First-principles data

Within HSE06, Au1 Pd2 Sn4 (C2/m, no. 12) is found to have a density of states N(E) averaged over approximately EF ± 0.4 eV of 0.315 states/eV per atom. Ru2 Ta1 (Fd-3m, no. 227) was studied in OFR2, where its density of states N(E) averaged over approximately EF ± 0.4 eV equals 1.146 states/eV per atom. Within r2SCAN+D3(BJ), a free-standing 2D crystal of C2 Cu1 F6 O6 S2 (P-1, no. 2) (1 monolayer) is found to have a mean nearest-neighbour (NN) spacing of 1.424 angstrom, a vertical height h between the lowest and highest atoms of 7.911 angstrom, a lattice parameter along the a axis of 4.750 angstrom and a lattice constant b of 4.910 angstrom. Within r2SCAN+SOC, a (10-10)-oriented surface of thorium nitride fluoride (R-3m, no. 166) (d_slab = 4.6 Å) is found to have a VBM depth below vacuum of 3.72 eV. Chlorine on the selenium site (ClSe) (next to 3 W) in S2 Se2 Ta1 W1 (R3m, no. 160) (site fraction 1/8) was studied in rVV10, where its energy of substitution equals 0.32 eV. A neutral vacant aluminum site (VAl) (4-fold site) in Al6 Rh1 Zn2 (P31m, no. 157) (relative to the pure elements, supercell of 27 atoms) was studied in r2SCAN+D3(BJ), where its defect formation enthalpy ΔHf equals 1.28 eV. A free-standing 2D crystal of Pd1 Se4 Sn1 (C2/m, no. 12) (1 monolayer) was studied in r2SCAN+D3(BJ), where its cleavage energy Ecl equals 0.43 J m-2. Within r2SCAN+D3(BJ), a neutral Mo vacancy (next to 6 S) in MoVS3Se (P3m1) (36-atom cell) is found to have a mean radial shift ⟨Δr⟩ of the defect's first neighbours (negative if inward) of 0.021 angstrom and a maximum host-atom displacement of 0.326 angstrom. Within HISS, the (0001) surface of InCrO3 (R-3) (9.4 Å film) (remark: doubtful: it includes the strain energy of another functional's geometry) is found to have a surface energy σ of 1.26 J m-2. A (110)-oriented surface of Nb2 Ti1 V1 (F-43m, no. 216) (d_slab = 4.5 Å) was studied in PBEsol+SOC, where its computed energy band gap equals 0.00 eV. Within r2SCAN, As2 Au1 Ba2 Cu1 (C2/m, no. 12) is found to have a computed energy band gap of 0.00 eV. Within r2SCAN, niobium on the scandium site (NbSc) in Ni2 P2 Sc1 (P-3m1, no. 164) (site fraction 1/6) is found to have an energy of substitution of 1.15 eV. Within HSE06, Ni4 Pt1 U1 (R3m, no. 160) (remark: doubtful: it includes the strain energy of another functional's geometry) is found to have a formation energy per atom of -0.26 eV/atom. Within BLYP, the neutral hydrogen interstitial (H_{i}) in Ag2 Cr3 S8 Ta1 (P2/m, no. 10) (relative to the pure elements, supercell of 28 atoms) (remark: not the ground state; doubtful: it includes the strain energy of another functional's geometry) is found to have a defect formation enthalpy ΔHf of 2.39 eV. Within r2SCAN, iridium on the rhodium site (IrRh) in As1 Rh1 S1 (Pca21, no. 29) (site fraction 1/8) is found to have an energy of substitution of 0.12 eV. Within r2SCAN, N substituting for C (next to 3 Mn and 3 Ti) in MnTi3C2As2 (P3m1) (1 in 8) is found to have an energy of substitution of -1.36 eV. A (111)-oriented surface of Cl6 Re1 Tl2 (Fm-3m, no. 225) (d_slab = 11.2 Å) was studied in PBEsol (remark: not the ground state), where its CBM depth below vacuum equals 4.89 eV. Within PBEsol, Mn substituting for V in Ta2VO6 (P42/mnm) (1 in 4) (remark: not the ground state) is found to have an energy of substitution of 1.06 eV. The (100) surface of Ba2InO3F (P4/nmm) (10.4 Å film) was studied in sX-LDA, where its computed direct band gap equals 2.865 eV. A (11-20)-oriented surface of La2 Pt1 Se1 (P63/mmc, no. 194) (d_slab = 8.2 Å) was studied in r2SCAN, where its surface energy σ equals 0.88 J m-2. Within r2SCAN, a neutral Cl vacancy in K2AgVCl6 (P-3m1) (30-atom cell) is found to have a cell spin magnetic moment of 7 Bohr magnetons. A (010)-oriented surface of Mo4 Ta1 W3 (Immm, no. 71) (d_slab = 4.5 Å) was studied in HISS, where its work function Φ equals 4.73 eV. Within r2SCAN, ordered CdSn0.5Ge0.5P1.5As0.5 (P1, no. 1) is found to have a directionally averaged hole effective mass (harmonic mean) of 0.146 m0, a modulus of rigidity (Hill average) of 33.25 GPa, a polycrystalline Young's modulus (Hill) of 85.47 GPa, an energy of mixing ΔE_mix (reference states: Cd2Ge2P3As and Cd2Sn2P3As, both in space group C2) of 3.644 meV per atom, a Poisson's ratio νH in the Hill approximation of 0.285 and a polycrystalline longitudinal sound velocity of 4.744 km s⁻¹. Nb substituting for Mo in alpha-MoB2 (P6/mmm) (5.56% Nb) was studied in PBEsol, where its density of states N(E) averaged over approximately EF ± 0.4 eV equals 0.471 states/eV per atom. Within HSE06, a (0001)-oriented film of Ga2 Mg1 (about 10 Å thick, with indium in place of the outermost gallium) is found to have a computed energy band gap of 0.00 eV. Within PBEsol, Mo2 Si16 W9 (C2, no. 5) (middle pair) is found to have a computed HOMO-LUMO energy gap ΔEHL of 0.000 eV. Within r2SCAN, a (001)-oriented surface of Cu3 Ni1 (Pmmn, no. 59) (d_slab = 12.9 Å) is found to have a work function Φ of 4.80 eV. Au2 Ba2 Sn1 (C2/m, no. 12) was studied in HSE06, where its density of states N(E) averaged over approximately EF ± 0.4 eV equals 0.270 states/eV per atom. Within HSE06, a (11-20)-oriented surface of Ir1 Pt2 Sn4 (R-3m, no. 166) (d_slab = 10.6 Å) is found to have a density of states N(E) averaged over approximately EF ± 0.2 eV of 0.370 states/eV per atom. Within HSE06, a (11-20)-oriented surface of Cd2 Ra1 Sb2 (P-3m1, no. 164) (d_slab = 12.0 Å) is found to have a CBM depth below vacuum of 3.05 eV. Within vdW-DF-cx, a (010)-oriented surface of Cr1 Ir1 Ni1 (P21/m, no. 11) (d_slab = 4.2 Å) is found to have a density of states N(E) averaged over approximately EF ± 0.2 eV of 1.181 states/eV per atom. A (100)-oriented surface of Mg3 Ru1 (I4/mmm, no. 139) (d_slab = 4.1 Å) was studied in HISS, where its density of states N(E) averaged over approximately EF ± 0.2 eV equals 0.555 states/eV per atom.